1. FrRbSb3 in Fmmm, neutral Rb-on-Fr antisite, 30-atom cell: LC-ωPBE theoretical widest gap near the Fermi level 3.860 eV, theoretical gap between filled and empty levels 3.860 eV
2. As4 Be1 Mg1 Si2 in I-4, indium at the silicon position (site 2 of 2), 1 in 10: r2SCAN theoretical widest gap near the Fermi level 1.472 eV, theoretical gap between filled and empty levels 0.000 eV